Crystal & Symmetry & System & Method & Total spin magnetic moment of the cell [μ_B] \\
\hline
monoclinic Al$_2$GeSiO$_7$ & Cm & F-for-O substitution (site 5 of 5), 7.14% F doping & PBEsol & 1 \\